RPA@PBEsol gives NbCo2Ag (space group #225) (remark: doubtful: it includes the strain energy of another functional's geometry) a heat of formation of 0.2 eV per atom.
TM predicts that Zr5In2Pb (space group #139) (remark: doubtful: it includes the strain energy of another functional's geometry) has a heat of formation of -0.3 eV per atom.
PET-OMAD-S (machine-learned potential) predicts that Ge2STe3 (space group #164) (remark: doubtful: it includes the strain energy of another functional's geometry) has a heat of formation of 0.0 eV per atom.
PBEsol predicts that Sn5S2SeTe2 (space group C2/m) has a heat of formation of -0.4 eV per atom.
HSE06 gives CuTiS3 (space group P21/m) (remark: doubtful: it includes the strain energy of another functional's geometry) a heat of formation of -0.7 eV per atom.
LDA predicts that Sn2Si2CGe3 (space group #35) (remark: doubtful: it includes the strain energy of another functional's geometry) has a heat of formation of 0.3 eV per atom.
OFR2 gives Ta3NbO5 (space group Cm) (remark: doubtful: it includes the strain energy of another functional's geometry) a heat of formation of -2.0 eV per atom.
PBEsol predicts that La2Sc3Ga2N7 (space group #107) has a heat of formation of -1.2 eV per atom.
HSE06 predicts that MoCo3Si5 (space group #119) has a heat of formation of -0.2 eV per atom.
PET-OMat-S (machine-learned potential) gives MgCdSnPbS4 (space group I-4) a heat of formation of -0.6 eV per atom.
AM05 gives V4WRu (space group #123) (remark: doubtful: it includes the strain energy of another functional's geometry) a heat of formation of -0.2 eV per atom.
PET-OMat-S (machine-learned potential) predicts that La4Au3Cu (space group #25) has a heat of formation of -0.7 eV per atom.